{"compound": "MgPtZn", "space_group": "Imma", "method": "r2SCAN", "E_form [eV atom⁻¹]": -0.68}
{"compound": "Ba2SrBiN", "space_group": "P4/mmm, #123", "method": "r²SCAN+rVV10", "E_form [eV atom⁻¹]": -1.03}
{"compound": "K2NiMo2O8", "space_group": "Cmce, #64", "method": "r²SCAN+U", "E_form [eV atom⁻¹]": -2.00}
{"compound": "TlCmW2O8", "space_group": "C2/c, #15", "method": "r2SCAN", "E_form [eV atom⁻¹]": -2.53}
{"compound": "PbInSeI", "space_group": "R3m, #160", "method": "r²SCAN+rVV10", "E_form [eV atom⁻¹]": -0.54}
{"compound": "La2AuS4", "space_group": "P2_1/c, #14", "method": "r2SCAN", "E_form [eV atom⁻¹]": -1.80}
{"compound": "Rh2RuO6", "space_group": "P4_2/mnm, #136", "method": "r2SCAN", "E_form [eV atom⁻¹]": -1.06}
{"compound": "YNb2N4", "space_group": "Cmcm, #63", "method": "r2SCAN", "E_form [eV atom⁻¹]": -1.46}
{"compound": "Ca2LaPaBi4", "space_group": "P2/m, #10", "method": "r²SCAN+rVV10", "E_form [eV atom⁻¹]": -0.90}
{"compound": "La3ScIn2", "space_group": "Cmmm, #65", "method": "r2SCAN", "E_form [eV atom⁻¹]": -0.42}
{"compound": "TiFeIr2", "space_group": "P4/mmm, #123", "method": "r2SCAN", "E_form [eV atom⁻¹]": -0.64}
{"compound": "YTi2Co9", "space_group": "R-3m, #166", "method": "r2SCAN", "E_form [eV atom⁻¹]": -0.14}
{"compound": "Rb2NaPuCl6", "space_group": "P2_1/c, #14", "method": "r²SCAN+U", "E_form [eV atom⁻¹]": -2.33}
{"compound": "Zr2AuZn3", "space_group": "Fmmm", "method": "r2SCAN", "E_form [eV atom⁻¹]": -0.42}
{"compound": "C5H3N3O2", "space_group": "P2_1/c, #14", "method": "r²SCAN+rVV10", "E_form [eV atom⁻¹]": -0.32}
{"compound": "holmium tetraboride", "space_group": "P4/mbm, #127", "method": "r2SCAN", "E_form [eV atom⁻¹]": -0.67}
{"compound": "Cs2TeSe4", "space_group": "C2/m, #12", "method": "r²SCAN+rVV10", "E_form [eV atom⁻¹]": -0.78}
{"compound": "Ba2Sc2Bi2S", "space_group": "I4/mmm, #139", "method": "r²SCAN+rVV10", "E_form [eV atom⁻¹]": -1.35}
{"compound": "Ti2Se3", "space_group": "C2/c", "method": "r2SCAN", "E_form [eV atom⁻¹]": -1.27}
{"compound": "NaYbCl4", "space_group": "P2/c, #13", "method": "r²SCAN+rVV10", "E_form [eV atom⁻¹]": -2.32}
{"compound": "Y3RhIn5", "space_group": "P-62m, #189", "method": "r2SCAN", "E_form [eV atom⁻¹]": -0.72}
{"compound": "Cs5Au4At", "space_group": "I4/m, #87", "method": "r2SCAN", "E_form [eV atom⁻¹]": -0.55}
{"compound": "MgIr2Sn", "space_group": "Fm-3m", "method": "r2SCAN", "E_form [eV atom⁻¹]": -0.36}
{"compound": "Y2Te5O13", "space_group": "P-1, #2", "method": "r²SCAN+rVV10", "E_form [eV atom⁻¹]": -1.91}
{"compound": "Ca2SF2", "space_group": "P-3m1, #164", "method": "r2SCAN", "E_form [eV atom⁻¹]": -3.50}
{"compound": "AgAu6Al2", "space_group": "Amm2, #38", "method": "r2SCAN", "E_form [eV atom⁻¹]": -0.15}
{"compound": "Zr6PTe2", "space_group": "P-62m", "method": "r2SCAN", "E_form [eV atom⁻¹]": -0.84}
{"compound": "BaV2TeO8", "space_group": "C2/m, #12", "method": "r2SCAN", "E_form [eV atom⁻¹]": -2.34}
{"compound": "Tl2CdRuO6", "space_group": "R3, #146", "method": "r2SCAN", "E_form [eV atom⁻¹]": -0.98}
{"compound": "C15H14O2", "space_group": "P-1", "method": "r²SCAN+rVV10", "E_form [eV atom⁻¹]": -0.16}
{"compound": "MnFe2NiN", "space_group": "P4/mmm, #123", "method": "r2SCAN", "E_form [eV atom⁻¹]": -0.15}
{"compound": "Pr2Fe12P7", "space_group": "P3, #143", "method": "r2SCAN", "E_form [eV atom⁻¹]": -0.49}